With rVV10, we obtain for InGaS<sub>2</sub> [R3m] a wavenumber of the lowest-lying optical phonon at the Brillouin zone centre (negative if imaginary) of 22.56 cm⁻¹.

Calculations on IrRhZnAl [F-43m] with r²SCAN yield a wavenumber of the lowest-lying optical phonon at the Brillouin zone centre (negative if imaginary) of 180.8 cm⁻¹.

With GGA-PBEsol, we obtain for TaMo3 [Immm] (+1.5% shear strain between [010] and [001]) a wavenumber of the lowest-lying optical phonon at the Brillouin zone centre (negative if imaginary) of 165.6 cm⁻¹.

Calculations on germanous oxide [Pmn2<sub>1</sub>] with rev-vdW-DF2 yield a wavenumber of the lowest-lying optical phonon at the Brillouin zone centre (negative if imaginary) of 92.66 cm⁻¹, an average lattice thermal conductivity at 300 K of 7.974 W m⁻¹ K⁻¹ and an orientation-averaged phonon thermal conductivity at 300 K for isotopically pure material of 8.121 W m⁻¹ K⁻¹.

With r²SCAN, we obtain for TiNb<sub>2</sub>Mo<sub>3</sub> [Cmm2] (biaxially strained by +2.4% in the (100) plane) a wavenumber of the lowest-lying optical phonon at the Brillouin zone centre (negative if imaginary) of 62.22 cm⁻¹.

Calculations on tetragonal yttrium dicarbide [I4/mmm] ([110] axis strained uniaxially by -2%) with GGA-PBEsol yield a wavenumber of the lowest-lying optical phonon at the Brillouin zone centre (negative if imaginary) of 328.2 cm⁻¹.

Calculations on Sr<sub>2</sub>TaO<sub>4</sub> [I4/mmm] (external pressure of 2 GPa) with MACE-MPA-0 (machine-learned potential) yield a wavenumber of the lowest-lying optical phonon at the Brillouin zone centre (negative if imaginary) of 82.39 cm⁻¹.

Calculations on NbPtZn [P-6m2] with HSE yield a wavenumber of the lowest-lying optical phonon at the Brillouin zone centre (negative if imaginary) of 80.68 cm⁻¹.

With optB86b-vdW, we obtain for Na<sub>2</sub>LiSbS<sub>4</sub> [P-42m] a wavenumber of the lowest-lying optical phonon at the Brillouin zone centre (negative if imaginary) of -34.27 cm⁻¹.

Calculations on ScGa<sub>5</sub>N<sub>6</sub> [P3m1] with PET-MAD-S 1.6 (machine-learned potential) yield a wavenumber of the lowest-lying optical phonon at the Brillouin zone centre (negative if imaginary) of 60.27 cm⁻¹, an average lattice thermal conductivity at 300 K of 84.47 W m⁻¹ K⁻¹, a lattice thermal conductivity κ<sub>⊥</sub> (normal to c) at 300 K of 99.47 W m⁻¹ K⁻¹, a c-axis phonon thermal conductivity κ<sub>ph</sub> at T = 300 K of 54.48 W m⁻¹ K⁻¹ and an orientation-averaged phonon thermal conductivity at 300 K for isotopically pure material of 95.29 W m⁻¹ K⁻¹.

With PET-OMat-S (machine-learned potential), we obtain for Ga<sub>2</sub>PAs [P3m1] a wavenumber of the lowest-lying optical phonon at the Brillouin zone centre (negative if imaginary) of 39.01 cm⁻¹.

Calculations on BaCo<sub>2</sub>Sn<sub>2</sub> [I4/mmm] (at the lattice parameters of BaIr<sub>2</sub>Sn<sub>2</sub>) with GGA-PBEsol yield a wavenumber of the lowest-lying optical phonon at the Brillouin zone centre (negative if imaginary) of 58.10 cm⁻¹.